First-principles data

Calculations on a carbon–zinc defect pair (C<sub>Si</sub>–Zn<sub>Si</sub>) in Si (charge -1, spin 1/2, about Cs symmetry, nucleus: Si with 4 Si at 2.35 to 2.36 Å, 3.88 Å from the atom with the most spin, mean of 2 alike) with PBEsol on HSE06 geometries (remark: the isotropic part lacks core polarization) yield an isotropic ²⁹Si hyperfine parameter A<sub>iso</sub> of -7.98 MHz and an anisotropic ²⁹Si hyperfine constant b (A∥ = a + 2b) of -2.49 MHz.